Computed values

CaSiH6 [#148]; r2SCAN; atomic volume: 9.3 Å^3/atom